{"formula": "clean Ni(111) single-crystal surface", "case": "ordered monolayer of the phosphonic acid C11H25O3P (R-PO(OH)2 → RPO3H* + ½ H2, R = undecyl), 3.21 molecules per nm², 1 per cell", "xc": "rev-vdW-DF2", "remark": "not checked against measurements", "energy of reaction per attached molecule starting from the unfunctionalised substrate and the gas (negative if downhill) [eV]": -2.26, "energy change per unit area on reaction of the gas with the uncoated surface (negative if energy is released) [eV/nm²]": -7.3, "work function of the bare surface [eV]": 5.38}
{"formula": "uncovered (111) face of palladium", "case": "C atom (bonded to 3 H and O) of intact adsorbed MeOH, coverage 0.95 per nm²", "xc": "r²SCAN+rVV10", "minimum bond distance r_min(C–H) [Å]": 1.09, "longest C-H bond distance [Å]": 1.10, "internuclear distance of the carbon-oxygen bond [Å]": 1.44, "height above the topmost non-hydrogen atom of the adsorbate-free surface [Å]": 3.0}
{"formula": "added Mg atom in a-Ga2O3", "case": "charge +2, mean over cells' lowest sites", "xc": "r²SCAN", "remark": "this method missed its lab check; a learned potential made the glass", "shortest interatomic distance from Mg [Å]": 1.98}
{"formula": "non-crystalline In–Ga–Zn oxide with [In]:[Ga]:[Zn] = 3:2:1", "case": "O atom (bonded to 2 In and 1 Ga; 3.54 Å from the defect) at interstitial H (charge +1; as a hydroxyl; nearest metals Ga at 2.5 Å, In at 2.6 Å, In at 2.8 Å, In at 3.1 Å and In at 3.3 Å)", "xc": "r²SCAN", "remark": "not checked against measurements; a learned potential made the glass; without the cell's charged background, about 0.2 eV higher per unit of positive charge; with the core hole its sign may differ", "ΔE_B(O 1s, initial state) with respect to the pristine-film O average [eV]": 0.00, "change in the atom's initial-state O 1s binding energy on introducing the defect [eV]": 0.08}
{"formula": "low quartz (SiO2)", "case": "Zr–C defect pair (Zr_{Si}–C_{Si}), charge +1, spin 1/2, about C1 symmetry", "xc": "DD-PBE0 on HSE06 geometries", "combined contribution of all carbon atoms to the net spin magnetisation [electrons]": 0.00, "combined contribution of all oxygen atoms to the net spin magnetisation [electrons]": 1.01, "combined contribution of all silicon atoms to the net spin magnetisation [electrons]": -0.01, "combined contribution of all zirconium atoms to the net spin magnetisation [electrons]": 0.00}
{"formula": "Ta(CH3)Cl4 + HCl → TaCl5 + CH4 (gas-phase protonolysis)", "xc": "transition-state theory with Eckart tunneling on r²SCAN-D4//ωB97X-D3(BJ)", "remark": "the same calculation in ωB97M-V missed its lab check on rates", "log₁₀ of the rate coefficient in cm³ molecule⁻¹ s⁻¹ at 100 °C in the high-pressure limit": -16.4, "log₁₀ of the rate coefficient in cm³ molecule⁻¹ s⁻¹ at 200 °C in the high-pressure limit": -15.8, "log₁₀ of the rate coefficient in cm³ molecule⁻¹ s⁻¹ at 300 °C in the high-pressure limit": -15.4, "log₁₀ of the rate coefficient in cm³ molecule⁻¹ s⁻¹ at 400 °C in the high-pressure limit": -15.0}
{"formula": "wet-etch reaction in which aqueous HF2⁻ breaks the Si-Si bond of silicon modeled as a SiH2(SiH3)-SiH3 cluster", "case": "4 further explicit waters, etchant at 1 mol/L, associative path", "xc": "B3LYP-D4/C-PCM", "remark": "this method missed its lab check", "rise in G at 25 °C evaluated between the same two points as the ωB97M-V barrier [kJ mol⁻¹]": 120.3}
{"formula": "GaAs", "case": "Sb interstitial (Sb_{i}), in the lowest form on its migration path", "xc": "PBEsol", "remark": "a rival form or path lies close; the same calculation in r2SCAN missed its lab check", "lowest eigenvalue of the elastic dipole tensor in charge state +1, with the Fermi level at the VBM (positive for lattice expansion) [eV]": 10.9, "middle eigenvalue of the elastic dipole tensor, charge state +1, E_F at the valence band maximum (positive for lattice expansion) [eV]": 14.3, "maximum eigenvalue of the elastic dipole tensor P_ij for q = +1 and E_F = E_VBM (positive = expansive) [eV]": 24.7}
{"formula": "bare 4H-SiC(11-20)", "case": "C atom (bonded to 3 H and N; the lower in binding energy of 2 such) of intact adsorbed SiMe3(NMe2), coverage 0.93 per nm²", "xc": "PBEsol ΔSCF on r²SCAN+rVV10 geometries", "remark": "not checked against measurements; at best metastable, as a reacted form is lower", "C 1s binding energy shift vs. C bound to 3 H and N in gas-phase DMATMS [eV]": -0.35}
{"formula": "amorphous Ga-Zn oxide (Ga:Zn = 1:1)", "case": "O atom (bonded to 2 Ga and 1 Zn; 3.44 Å from the defect) at interstitial H (charge -1; as a hydroxyl; nearest metals Zn at 2.2 Å, Zn at 2.5 Å, Ga at 2.7 Å, Ga at 2.8 Å and Ga at 3.0 Å)", "xc": "r²SCAN", "remark": "such values missed their lab check; a learned potential made the glass; metals trap two of the electrons; the sign means little, as η is near 1", "¹⁷O C_Q [MHz]": -4.23, "EFG asymmetry parameter η": 0.96}
{"formula": "pristine TiN(100) after an uptake of 11.2 O atoms nm⁻²", "case": "recoil ejection of O from the surface, kick along the outward normal to the O atom, which has 2 O-Ti bonds to the surface and is outermost, 0.71 nm² cell at 0 K, one trajectory after a recoil of 10.04 eV", "xc": "r²SCAN molecular dynamics", "normal component of the O kinetic energy after 67.96 fs [eV]": 0.64}
{"formula": "F-43m ZnTe host with iodine incorporated at 3.12% of the tellurium lattice positions (5.6×10²⁰ cm⁻³)", "case": "periodic array of neutral dopants, at the undoped r2SCAN+rVV10 lattice, no spin-orbit coupling", "xc": "LAK on r²SCAN geometries", "remark": "the same calculation in HSE06 missed its lab check; the sampled k-points may miss some valleys", "optical band gap widening (undoped host, same electron concentration, jellium background) [eV]": 0.523, "conductivity effective mass of the undoped host with an equal electron concentration in jellium [m_0]": 0.254, "Drude plasma frequency of the pristine host with the same electron concentration and a uniform compensating background [eV]": 1.74}
{"formula": "non-crystalline In–Ga–Zn oxide with [In]:[Ga]:[Zn] = 1:4:1", "case": "O atom (bonded to 1 In and 2 Ga; 3.69 Å from the defect) at an O vacancy holding one H (charge -1; as H on metal; the missing O was bonded to 1 In and 2 Ga; nearest metals Ga at 1.8 Å, Ga at 2.0 Å, In at 2.5 Å, Zn at 3.3 Å and Ga at 3.4 Å)", "xc": "HSE06 on r²SCAN geometries", "remark": "such values missed their lab check; a learned potential made the glass; it may ionize in a larger cell; metals trap two of the electrons, and in HSE06 such forms are almost never as stable as charge +1", "¹⁷O C_Q [MHz]": 6.58}
{"formula": "near-interfacial indium vacancy in the Al2O3/In0.5Ga0.5As(110) system", "case": "7.0 Å into the In0.5Ga0.5As from interface 2, the lower (110) face of In0.5Ga0.5As against Al2O3, at a site bonded to 4 As", "xc": "TASK", "remark": "one site in one model; a metastable level in HSE06; the defect moves or rebonds away from this site; the same calculation in HSE06 missed its lab check", "+3/+2 trap level above the In0.5Ga0.5As valence band edge [eV]": 0.14, "+1/0 trap level above the In0.5Ga0.5As valence band edge [eV]": 0.48}
{"formula": "GaN", "case": "Sn–Ca defect pair (Sn_{Ga}–Ca_{Ga}), charge +1, spin 1/2, about C1 symmetry, nucleus: Ga with 4 N at 1.92 to 1.95 Å, 1.95 Å from the atom with the most spin", "xc": "HSE06", "nuclear quadrupole coupling constant (NQCC) of gallium-69 [MHz]": 20.3, "EFG asymmetry parameter η": 0.44, "atomic spin population (Voronoi partitioning) [electrons]": -0.008, "spin-up minus spin-down s occupation in the atom's PAW sphere [electrons]": -0.006, "local p-channel spin population (PAW-sphere projection) [electrons]": -0.012, "d-orbital spin population in the atom's PAW sphere [electrons]": 0.008}
{"formula": "Mo3Si", "sg": "Pm-3n", "case": "K substituting for Mo (K_{Mo})", "xc": "r²SCAN", "K Bader charge [e]": 0.37, "K magnetic moment [Bohr magnetons]": 0, "V_rel [Å3]": 7.8, "nearest K–Mo separation [Å]": 2.44, "nearest K–Si separation [Å]": 2.80}
{"formula": "bare tetragonal SrTiO3(001), SrO-ended", "case": "recoil ejection of Sr from the surface, kick along the outward normal to the Sr atom, which has 8 Sr-O bonds to the surface and lies 0.19 Å below the highest atom, 1.21 nm² cell at 0 K, one trajectory after a recoil of 11.77 eV", "xc": "r²SCAN molecular dynamics", "normal component of the Sr kinetic energy after 10.14 fs [eV]": 11.10, "normal component of the Sr kinetic energy after 21.35 fs [eV]": 9.69, "normal component of the Sr kinetic energy after 33.5 fs [eV]": 7.98, "normal component of the Sr kinetic energy after 44.71 fs [eV]": 6.31, "normal component of the Sr kinetic energy after 60.47 fs [eV]": 4.08, "normal component of the Sr kinetic energy after 78.47 fs [eV]": 2.42}
{"formula": "(001)-oriented ferroelectric BaTiO3 film (P4mm) sandwiched between short-circuited VN(001) electrodes", "case": "16 cation planes thick, ending in TiO2 below and BaO above, rock-salt VN strained to fit the film, abrupt single-domain model, polarized away from the top interface", "xc": "PBEsol with a finer k-mesh on r²SCAN+rVV10 geometries", "remark": "the same calculation in HSE06 missed its lab check; carriers spilled into the film in r2SCAN+rVV10, so barriers and fields reflect a pinned band edge, not the interface", "Schottky barrier for electrons Φ_Bn (P away from the contact) [eV]": -0.41, "n-type SBH (polarization into the interface) [eV]": -0.04, "p-type Schottky barrier with polarisation pointing away from the interface [eV]": 2.24, "depth of the valence-band maximum below the electrode Fermi level (P toward the interface) [eV]": 1.87}
{"formula": "bare cubic TaN(100), distorted", "case": "Zr atom (bonded to 4 Cl, and to N and 2 Ta of the surface) of intact adsorbed ZrCl4, coverage 0.65 per nm²", "xc": "PBEsol ΔSCF on r²SCAN+rVV10 geometries", "remark": "not checked against measurements; the thin slab distorts; the surface is metastable, as it has a lower form; the slab is probably too thin, so it may be 0.4 eV off; less sure for a transition metal in a compound", "E_B(Zr 3d5/2) + Φ(adsorbate-free surface) − E_B(Zr 3d5/2 of Zr bonded to 4 Cl in gas-phase ZrCl4) [eV]": -5.60}
{"formula": "Si", "case": "Ni–B defect pair (Ni_{i}–B_{Si}), charge 0, spin 1/2, about Cs symmetry, nucleus: Si with 4 Si at 2.35 to 2.37 Å, 4.68 Å from the atom with the most spin", "xc": "PBEsol on HSE06 geometries", "remark": "another electronic state than HSE06's; the isotropic part lacks core polarization", "isotropic hyperfine constant a(²⁹Si) [MHz]": -0.11, "anisotropic ²⁹Si hyperfine constant b (A∥ = a + 2b) [MHz]": -1.50}
{"formula": "α-quartz GeO2", "case": "Mg substituting for Ge (Mg_{Ge}), charge +2, spin 2, about C1 symmetry, nucleus: Ge with 4 O at 1.74 to 1.80 Å, 1.8 Å from the atom with the most spin", "xc": "PBEsol on HSE06 geometries", "remark": "a lower, rearranged state exists; the ground state is unsure; another electronic state than HSE06's; the isotropic part lacks core polarization", "isotropic ⁷³Ge hyperfine constant [MHz]": 7.15, "⁷³Ge dipolar hyperfine constant T (A∥ = a_iso + 2T) [MHz]": -0.04}
{"formula": "θ-Al2O3", "sg": "C2/m", "case": "vacancy of Al, on the Al site with 4 O neighbours at a mean 1.77 Å, net spin 2 μB at charge -1 and 1 μB at charge -2, in a metastable form at charge -1", "xc": "HISS", "remark": "such values missed their lab check", "relaxation energy in charge state -1, from the equilibrium geometry of charge state -2 [eV]": 1.59, "HR factor, q = -1, starting at the q = -2 geometry": 23, "effective phonon frequency ħΩ for charge state -1 in the -1/-2 configuration coordinate diagram [meV]": 63, "relaxation energy in charge state -2, from the equilibrium geometry of charge state -1 [eV]": 1.70, "HR factor, q = -2, starting at the q = -1 geometry": 23, "effective phonon frequency ħΩ for charge state -2 in the -1/-2 configuration coordinate diagram [meV]": 68}
{"formula": "an NbOI2-type monolayer of TiOBr2", "case": "second-lowest form kept from a search in a 1×2 cell, on the polar form's lattice, space group Pmm2", "xc": "r²SCAN+rVV10", "remark": "not checked against measurements; only roughly relaxed, and may have returned to the polar or another known form", "energy relative to the polar phase [meV per 8-atom cell]": 1, "magnitude of the electrostatic potential step across it [V]": 0.00, "distance between the top and bottom atomic planes [Å]": 3.64}
{"formula": "cubic BN", "case": "S–O defect pair (S_{N}–O_{N}), charge +1, spin 1/2, about Cs symmetry", "xc": "HSE06", "remark": "this charge is never the stable one", "combined contribution of all boron atoms to the net spin magnetisation [electrons]": 0.74, "combined contribution of all nitrogen atoms to the net spin magnetisation [electrons]": 0.12, "combined contribution of all oxygen atoms to the net spin magnetisation [electrons]": 0.08, "combined contribution of all sulfur atoms to the net spin magnetisation [electrons]": 0.06}
{"formula": "Si2N2O", "sg": "Cmc2_1", "case": "Cr substituting for Si (Cr_{Si}), net spin 2 μB at charge 0 and 3 μB at charge -1", "xc": "HISS", "remark": "such values missed their lab check", "relaxation energy in charge state 0, from the equilibrium geometry of charge state -1 [eV]": 1.25, "HR factor, q = 0, starting at the q = -1 geometry": 24, "effective phonon frequency ħΩ for charge state 0 in the 0/-1 configuration coordinate diagram [meV]": 46, "relaxation energy in charge state -1, from the equilibrium geometry of charge state 0 [eV]": 1.25, "HR factor, q = -1, starting at the q = 0 geometry": 24, "effective phonon frequency ħΩ for charge state -1 in the 0/-1 configuration coordinate diagram [meV]": 46}
{"formula": "ordered Hf0.5Zr0.5O2", "sg": "Pc", "case": "Y substituting for Hf (Y_{Hf}), polar orthorhombic phase, Hf and Zr in alternate (001) planes, charge +1, spin 1, about C1 symmetry, nucleus: O with 2 Hf at 2.06 to 2.12 Å and 1 Zr at 2.19 Å, 2.72 Å from the atom with the most spin", "xc": "DD-PBE0 on HSE06 geometries", "remark": "a lower, rearranged state exists; the defect's images may have set the spin's place", "Fermi contact hyperfine coupling a_iso of ¹⁷O [MHz]": -2.63, "anisotropic ¹⁷O hyperfine coupling constant b (A∥ = a + 2b) [MHz]": -3.49, "¹⁷O C_Q [MHz]": 1.02, "atomic spin population (Voronoi partitioning) [electrons]": 0.039}
{"formula": "Al-site Zn at the [1-10] symmetric tilt Σ3 (112) grain boundary in CsCl-type IrAl", "case": "one solute atom per 0.88 nm²", "xc": "r²SCAN", "remark": "not checked against measurements", "min E_seg vs. substitutional solute in bulk IrAl (E_seg < 0: segregation favored) [eV]": -0.04}
{"formula": "reaction 3 Cu(P(CH3)3)Cp(g) + 4 Al(CH3)3(g) → Cu3Al(s) + 3 AlCp(g) + 3 P(CH3)3(g) + 12 CH3(g)", "xc": "ωB97M(2) with measured sublimation enthalpies and rev-vdW-DF2's formation energy of the solid", "remark": "the same calculation in ωB97M-V missed its lab check", "enthalpy change of the reaction at 298 K [eV]": 22.96}
{"formula": "short-circuited TiC(111)/Zn0.67Mg0.33O(0001)/TiC(111) capacitor with a wurtzite film and C-terminated electrodes", "case": "8 cation planes thick, ordered alloy with zigzag chains of the rarer cation, rock-salt TiC strained to fit the film, single domain", "xc": "PBEsol on r²SCAN+rVV10 geometries", "remark": "the same calculation in HSE06 missed its lab check; the electrode is strained by up to 6.1%; an electrode reconstructed; an interface reacted; a band edge may be pinned at the Fermi level", "Schottky barrier for electrons Φ_Bn (P away from the contact) [eV]": 1.13, "n-type SBH (polarization into the interface) [eV]": 0.05, "p-type Schottky barrier with polarisation pointing away from the interface [eV]": 0.52, "depth of the valence-band maximum below the electrode Fermi level (P toward the interface) [eV]": 1.60}
{"formula": "reaction IrCp(CO)2(g) + 29/2 O3(g) → Ir(s) + 7 CO2(g) + 29/2 O2(g) + 5/2 H2O(g)", "xc": "ωB97M-V with measured sublimation enthalpies", "remark": "this method missed its lab check", "enthalpy change of the reaction at 298 K [eV]": -59.95}
{"formula": "AlN", "case": "Zr–Ge defect pair (Zr_{Al}–Ge_{Al}), charge -1, spin 1/2, about Cs symmetry, nucleus: Al with 4 N at 1.85 to 1.90 Å, 3.34 Å from the atom with the most spin, mean of 2 alike", "xc": "HSE06", "²⁷Al nuclear quadrupole coupling constant (NQCC) [MHz]": -2.38, "EFG asymmetry parameter η": 0.74, "atomic spin population (Voronoi partitioning) [electrons]": 0.007, "spin-up minus spin-down s occupation in the atom's PAW sphere [electrons]": 0.002, "local p-channel spin population (PAW-sphere projection) [electrons]": 0.003, "d-orbital spin population in the atom's PAW sphere [electrons]": 0.001}
{"formula": "(10-10) slab in vacuum with 6 cation layers cleaved from bulk wurtzite GaN (space group P6_3mc)", "case": "2×1 cell, bare, doped with 1 Sc for Ga per 33 Å² cell, dopants in the second cation layer", "xc": "LDA on r²SCAN+rVV10 geometries", "remark": "the same calculation in r2SCAN+rVV10 missed its lab check", "E_seg (vs. film center, < 0 favorable) [eV per Sc]": -0.043}